Q: What does r2SCAN on HSE06 geometries give for bismuth incorporated on the hafnium sublattice in monoclinic HfO<sub>2</sub> (charge 0, spin 1/2, about C1 symmetry, nucleus: Bi with 7 O at 2.12 to 2.41 Å, part of the defect and with the most spin) (remark: this charge is never the stable one; the isotropic part lacks core polarization)?
A: The isotropic ²⁰⁹Bi hyperfine coupling a is 29143 MHz and the anisotropic ²⁰⁹Bi hyperfine constant b (A∥ = a + 2b) is 24.7 MHz.

Q: What does r²SCAN give for an O atom (bonded to 1 In and 2 Ga at 1.84 to 2.15 Å) in amorphous In-Ga oxide (In:Ga = 1:5) (defect-free, quenched sample 8) (remark: such values missed their lab check; a learned potential made the glass; the sign means little, as η is near 1)?
A: The oxygen-17 quadrupolar coupling C_Q is -4.78 MHz and the η<sub>Q</sub> is 0.98.

Task: estimate the r2SCAN-D4//ωB97X-D3(BJ) result for the gas-phase dissociative ionization e⁻ + PMe2(NEtMe) → PMe(NEtMe)⁺ + CH3 + 2 e⁻ (remark: not checked against measurements).
Answer: minimum energy thermochemically required for the reaction at 0 K 8.85 eV

Task: estimate the r2SCAN ΔSCF on r2SCAN+rVV10 geometries result for an N atom (in C6H18N3Ti; bonded to 2 C and Ti, and to Pd of the surface; one of 2 alike) of the adsorbed product of the step Ti(NMe2)4 → Ti(NMe2)3* + NMe2* on adsorbate-free Pd (111) facet (surface concentration Γ = 0.95 nm⁻²) (remark: not checked against measurements; the product may have lower forms).
Answer: N 1s binding energy shift with respect to N bound to 2 C and one Ti in gas-phase TDMAT (work function of the adsorbate-free surface added) 0.53 eV, initial-state part of the N 1s shift (relative to N bonded to 2 C and Ti in gaseous Ti(NMe2)4, after adding the adsorbate-free surface's work function) 2.94 eV and final-state (screening) part of the N 1s shift (relative to N bonded to 2 C and Ti in gaseous Ti(NMe2)4, after adding the adsorbate-free surface's work function) -2.41 eV